1. Fe7Au (space group P4/mmm): r2SCAN crystal density 9.68 g/cm³, energy relative to the most stable decomposition products 31 meV/atom, cohesive energy 4.48 eV per atom, electronic density of states at the Fermi level N(E_F) 0.63 per eV per atom